First-principles data

1. monoclinic W2MoSi6 (space group C2/m), (100) facet, 7.8 Å film: r²SCAN+SOC near-Fermi-level density of states (DOS, window half-width ≈ 0.2 eV) 0.481 states/eV per atom
2. NbAsP (space group C2/m), (100) surface, 11.9 Å film: r²SCAN near-Fermi-level density of states (DOS, window half-width ≈ 0.2 eV) 0.255 states/eV per atom
3. NiGe, (100) film, about 8 Å thick, with Al for the outermost Ge: r²SCAN (remark: doubtful) near-Fermi-level density of states (DOS, window half-width ≈ 0.2 eV) 0.541 states/eV per atom
4. PtCuAl2 (space group P21), (001) surface, 4.8 Å film: GGA-PBEsol near-Fermi-level density of states (DOS, window half-width ≈ 0.2 eV) 0.365 states/eV per atom
5. tetragonal LaRhSi3 (space group I4mm), (100) facet, 6.4 Å film: GGA-PBEsol (remark: doubtful: the k-mesh, or the interpolation on it, may be too coarse) near-Fermi-level density of states (DOS, window half-width ≈ 0.2 eV) 0.420 states/eV per atom
6. hexagonal MoP (space group P-6m2), (11-20) facet, 9.6 Å film: r²SCAN near-Fermi-level density of states (DOS, window half-width ≈ 0.2 eV) 0.810 states/eV per atom
7. HfCd, (110) film, about 9 Å thick ({100} on the underlying cubic axes): GGA-PBE near-Fermi-level density of states (DOS, window half-width ≈ 0.2 eV) 0.793 states/eV per atom
8. CuPt-ordered In2AsSb (space group R3m): r²SCAN near-Fermi-level density of states (DOS, window half-width ≈ 0.2 eV) 0.027 states/eV per atom
9. RhO2 (space group P42/mnm), (001) surface, 7.7 Å film: PBE+rVV10L near-Fermi-level density of states (DOS, window half-width ≈ 0.2 eV) 0.884 states/eV per atom
10. orthorhombic MoPtNi (space group Imm2), (100) facet, 6.7 Å film: GGA-PBEsol near-Fermi-level density of states (DOS, window half-width ≈ 0.2 eV) 1.099 states/eV per atom
11. orthorhombic FeCoNi (space group Imm2), (100) facet, 3.6 Å film: DFT-LDA (remark: doubtful) near-Fermi-level density of states (DOS, window half-width ≈ 0.2 eV) 1.329 states/eV per atom, spin polarisation near the Fermi level -70.11 %, maximum local spin moment 2.704 μB
12. TaW, (100) film, about 8 Å thick, with Nb for the outermost Ta: AM05 near-Fermi-level density of states (DOS, window half-width ≈ 0.2 eV) 1.063 states/eV per atom
13. monoclinic HgPBr (space group Cm), 2D sheet, 3 layers: PBE+D3(BJ) near-Fermi-level density of states (DOS, window half-width ≈ 0.2 eV) 0.149 states/eV per atom
14. tetragonal Mn2CoAu (space group P4/mmm): GGA-PBE (remark: not the ground state) near-Fermi-level density of states (DOS, window half-width ≈ 0.2 eV) 0.476 states/eV per atom, Fermi velocity averaged over the Fermi surface 4.873 10⁵ m/s, spin polarisation near the Fermi level -21.84 %, maximum local spin moment 3.476 μB
15. 1T-TiSe2, 2D sheet, 3 layers: PBE+rVV10L near-Fermi-level density of states (DOS, window half-width ≈ 0.2 eV) 0.280 states/eV per atom
16. rhombohedral TaAsBr (space group R3m), 2D sheet, 1 layer: GGA-PBEsol near-Fermi-level density of states (DOS, window half-width ≈ 0.2 eV) 1.043 states/eV per atom
17. NiCu, (100)-cut slab, about 8 Å thick ({111} on the underlying cubic axes), with Ag for the outermost Cu: GGA-PBEsol (remark: doubtful) near-Fermi-level density of states (DOS, window half-width ≈ 0.2 eV) 1.112 states/eV per atom, maximum local spin moment 0.349 μB
18. C14 Be2V, (10-10) facet, 7.5 Å film: GGA-PBEsol near-Fermi-level density of states (DOS, window half-width ≈ 0.2 eV) 0.650 states/eV per atom
19. orthorhombic TiVO4 (space group Cmmm), (100) facet, 9.8 Å film: AM05 near-Fermi-level density of states (DOS, window half-width ≈ 0.2 eV) 0.362 states/eV per atom, spin polarisation near the Fermi level 91.95 %, maximum local spin moment 0.989 μB
20. trigonal TiMoC (space group P3m1), (11-20) facet, 4.5 Å film: GGA-PBEsol near-Fermi-level density of states (DOS, window half-width ≈ 0.2 eV) 0.828 states/eV per atom
21. orthorhombic Ta2VSi6 (space group C222), (001) facet, 6.5 Å film: GGA-PBEsol near-Fermi-level density of states (DOS, window half-width ≈ 0.2 eV) 0.877 states/eV per atom
22. Mn2AlSb, (100)-cut slab, about 10 Å thick (on the ordered crystal's own axes): r²SCAN near-Fermi-level density of states (DOS, window half-width ≈ 0.2 eV) 0.601 states/eV per atom, spin polarisation near the Fermi level -32.49 %, maximum local spin moment 3.671 μB
23. face-centered cubic Ba, (111) facet, 14.3 Å film: MS2 (remark: doubtful) near-Fermi-level density of states (DOS, window half-width ≈ 0.2 eV) 1.972 states/eV per atom
24. RuIrGe2 (space group Pmn21), (010) surface, 5.9 Å film: GGA-PBEsol near-Fermi-level density of states (DOS, window half-width ≈ 0.2 eV) 1.214 states/eV per atom
25. NbWTe4 (space group Cm): r²SCAN+rVV10 near-Fermi-level density of states (DOS, window half-width ≈ 0.2 eV) 0.453 states/eV per atom
26. BaMnAu2 (space group P4/mmm), (110) surface, 9.7 Å film: GGA-PBEsol near-Fermi-level density of states (DOS, window half-width ≈ 0.2 eV) 0.673 states/eV per atom, spin polarisation near the Fermi level -33.36 %, maximum local spin moment 4.054 μB
27. rhombohedral Sr2N (space group R-3m), (11-20) facet, 9.5 Å film: r²SCAN+D3(BJ) near-Fermi-level density of states (DOS, window half-width ≈ 0.2 eV) 0.350 states/eV per atom
28. tetragonal Au4NI (space group I-4m2), (100) facet, 10.8 Å film: r²SCAN near-Fermi-level density of states (DOS, window half-width ≈ 0.2 eV) 0.087 states/eV per atom
29. HfP (space group Fm-3m): r²SCAN near-Fermi-level density of states (DOS, window half-width ≈ 0.2 eV) 0.403 states/eV per atom, Fermi velocity averaged over the Fermi surface 9.134 10⁵ m/s
30. tetragonal RhCo4 (space group I4/m), (110) facet, 4.0 Å film: GGA-PBEsol (remark: doubtful) near-Fermi-level density of states (DOS, window half-width ≈ 0.2 eV) 1.326 states/eV per atom
31. CoNi3Si4, (100)-cut slab, about 8 Å thick (on the ordered crystal's own axes), with Sn for the outermost Si: PW91 near-Fermi-level density of states (DOS, window half-width ≈ 0.2 eV) 0.390 states/eV per atom
32. NiAs-type SnCu (space group P63/mmc), (10-10) surface, 14.3 Å film: r²SCAN (remark: doubtful) near-Fermi-level density of states (DOS, window half-width ≈ 0.2 eV) 0.357 states/eV per atom